Computed values

Q: What does DD-r2SCAN give for a cobalt-on-hafnium substitution in hafnon (HfSiO4) (net spin 3 μB at charge -2 and 2 μB at charge -3) (remark: such values missed their lab check)?
A: The structural relaxation energy of the q = -2 state from the atomic positions of the q = -3 state is 1.13 eV, the Huang–Rhys factor in charge state -2, starting from the geometry of charge state -3 is 28, the effective harmonic phonon energy of the q = -2 potential energy curve in the -2/-3 configuration coordinate diagram is 33 meV, the structural relaxation energy of the q = -3 state from the atomic positions of the q = -2 state is 1.09 eV, the Huang–Rhys factor in charge state -3, starting from the geometry of charge state -2 is 30 and the effective harmonic phonon energy of the q = -3 potential energy curve in the -2/-3 configuration coordinate diagram is 30 meV.

Task: estimate the r2SCAN on r2SCAN+rVV10 geometries result for a C atom (bonded to N and 3 C) of intact adsorbed tBuNH2 on bare NiSi(010), in the setting Pnma, whose b is the shortest axis (coverage 0.89 per nm²) (remark: the thin slab distorts; the surface is metastable, as it has a lower form; the hole is probably overscreened in this small cell).
Answer: C Bader charge (core-hole state, incl. hole charge) -0.73 e and adsorbate's uptake of Bader electrons in response to core ionisation (overstates the charge transfer) 0.37

Task: estimate the r2SCAN on HSE06 geometries result for the vacancy–hafnium complex (V(Al)–Hf(Al)) in θ-Al2O3 (charge 0, spin 1, on the Al site with 4 O at a mean 1.77 Å and the Al site with 4 O at a mean 1.77 Å, about Cs symmetry, nucleus: O with 3 Al at 1.77 to 1.89 Å, 2.49 Å from the atom with the most spin, mean of 2 alike) (remark: the ground state is unsure).
Answer: quadrupolar coupling constant χ of oxygen-17 1.39 MHz and integrated spin magnetization in the atom's Voronoi volume 0.117 electrons

Task: estimate the CCSD(T)//ωB97X-D3(BJ) result for the gas-phase dissociation ZnEt(iPr) → ZnEt + iPr (remark: not checked against measurements).
Answer: BDE(0 K) 2.76 eV

Q: What does HSE06 hybrid DFT give for an interstitial lithium atom in zinc-blende ZnTe (remark: the guest may have taken a host atom's site; this charge state isn't settled)?
A: The Li–Te nearest-neighbour bond length for charge -1 is 2.58 Å.

Q: What does r2SCAN molecular dynamics give for one impact of a neutral 25 eV Ar atom on AlN(0001) with three of every four top Al atoms bonded to NH2 and the fourth to NH3 (incident along the normal, on a line that passes 0.88 Å from H 0.5 Å above the top and 0.77 Å from H 0.3 Å above the top, slab at 0 K, depths below the host's highest atom, negative above it) (remark: the total energy wasn't well conserved; one trajectory, not a mean)?
A: The ΔPE at 1.2 fs is -0.02 eV, the ΔPE at 7.1 fs is 0.24 eV, the ΔPE at 13 fs is 2.45 eV, the ΔPE at 20.4 fs is 9.20 eV, the ΔPE at 35.5 fs is 9.88 eV and the ΔPE at 71.1 fs is 17.55 eV.

Task: estimate the r2SCAN+rVV10 result for zinc blende GaN with Be on 16.7% of the cation sites and Hf on 16.7% of the cation sites (stress-free, one quasi-random Ga32Be8Hf8N48 cell) (remark: not checked against measurements).
Answer: a lattice parameter 4.484 Å

Q: What does PBEsol ΔSCF on r2SCAN geometries give for the beryllium–arsenic complex (Be(Ga)–As(Ga)) in cubic GaAs (charge -1, atom: Be with 4 As at 2.29 Å, part of the defect) (remark: such values missed their lab check, which had only other elements; one k-point can split like atoms by about 0.3 eV; less sure, as charge may have moved towards the hole)?
A: The Be 1s BE shift referenced to the beryllium-on-gallium defect with charge -1 is 0.03 eV.